* ZrTiSi2 in Pmn21: PET-MAD-S 1.6 (machine-learned potential) lowest optical phonon at the zone centre (negative if imaginary) 154.1 cm⁻¹
* CoFeMn in P3m1, no. 156: PET-OMat-S (machine-learned potential) lowest optical phonon at the zone centre (negative if imaginary) 139.3 cm⁻¹
* WGeSi in I4mm: PBEsol lowest optical phonon at the zone centre (negative if imaginary) 186.7 cm⁻¹
* Ta2Nb2Mo2C3 in C2/m: PET-MAD-S 1.6 (machine-learned potential) lowest optical phonon at the zone centre (negative if imaginary) 115.1 cm⁻¹
* C3Hf2Ti in P-3m1, no. 164: PBEsol lowest optical phonon at the zone centre (negative if imaginary) 128.1 cm⁻¹
* Ti2Mo2CN3 in Imm2: MACE-MPA-0 (machine-learned potential) lowest optical phonon at the zone centre (negative if imaginary) 120.6 cm⁻¹
* AsGa2In3Sb4 in R3m, no. 160: PBE lowest optical phonon at the zone centre (negative if imaginary) 25.52 cm⁻¹
* PbSnTe3 in R3m: PET-OMAD-S (machine-learned potential) lowest optical phonon at the zone centre (negative if imaginary) 49.46 cm⁻¹
* yttrium orthoniobate in P2/c, no. 13: PBEsol lowest optical phonon at the zone centre (negative if imaginary) 143.1 cm⁻¹
* Pd2Ni3 in C2/m: EAM (force field) lowest optical phonon at the zone centre (negative if imaginary) 104.6 cm⁻¹
* AsK2SbSn2 in P3m1, no. 156: PBE lowest optical phonon at the zone centre (negative if imaginary) 30.54 cm⁻¹
* C2GeSi2Sn in I-4m2, no. 119: MACE-MPA-0 (machine-learned potential) (remark: doubtful: it relaxed to a cell whose proportions differ from the given one's by over 8%) lowest optical phonon at the zone centre (negative if imaginary) 104.0 cm⁻¹
* CoFe2Pd in P4/mmm, no. 123: PBEsol lowest optical phonon at the zone centre (negative if imaginary) 121.4 cm⁻¹
* Cr2GeSiTe6 in R3, no. 146: MACE-MPA-0+D3(BJ) (machine-learned potential) lowest optical phonon at the zone centre (negative if imaginary) 64.63 cm⁻¹
* CaCdSb2Zn in P3m1, no. 156: PET-MAD-S 1.6 (machine-learned potential) lowest optical phonon at the zone centre (negative if imaginary) 50.45 cm⁻¹
* TaW3 in Cmmm, no. 65: PBEsol lowest optical phonon at the zone centre (negative if imaginary) 96.44 cm⁻¹
* MoW6 in C2/m, no. 12: PBEsol lowest optical phonon at the zone centre (negative if imaginary) 100.6 cm⁻¹
* CoMoSi in F-43m, no. 216: PBEsol lowest optical phonon at the zone centre (negative if imaginary) 275.8 cm⁻¹
* Ga2SeTe in P3m1, no. 156: MACE-MPA-0+D3(BJ) (machine-learned potential) lowest optical phonon at the zone centre (negative if imaginary) 23.40 cm⁻¹
* CHf2O in R-3m, no. 166: MACE-MPA-0 (machine-learned potential) lowest optical phonon at the zone centre (negative if imaginary) 95.31 cm⁻¹
* ScInN2 in R-3m: PBE lowest optical phonon at the zone centre (negative if imaginary) 124.4 cm⁻¹, mean electronic relative permittivity 9.219, long-wavelength refractive index (mean over directions) 3.036, birefringence (extraordinary less ordinary index) -0.071
* Br6GeMg in R3, no. 146: SevenNet-0+D3(BJ) (machine-learned potential) lowest optical phonon at the zone centre (negative if imaginary) 51.43 cm⁻¹
* AlInPSb in P3m1, no. 156: PBE lowest optical phonon at the zone centre (negative if imaginary) 48.78 cm⁻¹
* FeCoB2 in I-4m2: MACE-MPA-0 (machine-learned potential) lowest optical phonon at the zone centre (negative if imaginary) 174.3 cm⁻¹
* Al4P2S3 in P-6m2, no. 187: PBE lowest optical phonon at the zone centre (negative if imaginary) 34.62 cm⁻¹
* Si2SrZn2 in Imm2, no. 44: PBE lowest optical phonon at the zone centre (negative if imaginary) 54.70 cm⁻¹
* NiPtSn2Zr2 in R3m, no. 160: MACE-MPA-0 (machine-learned potential) lowest optical phonon at the zone centre (negative if imaginary) 86.44 cm⁻¹
* AsIMg2 in R3m, no. 160: PBEsol lowest optical phonon at the zone centre (negative if imaginary) 39.82 cm⁻¹
* PbSn4 in I-4m2: PBEsol lowest optical phonon at the zone centre (negative if imaginary) 23.94 cm⁻¹
* MoSeTe in P63mc, no. 186: PBE+D3(BJ) lowest optical phonon at the zone centre (negative if imaginary) 31.33 cm⁻¹
* Hf4S10Ti in C2/m, no. 12: PET-OMAD-S+D3(BJ) (machine-learned potential) lowest optical phonon at the zone centre (negative if imaginary) 39.12 cm⁻¹
* AgTh2 in I4/mcm, no. 140: PBEsol lowest optical phonon at the zone centre (negative if imaginary) 58.95 cm⁻¹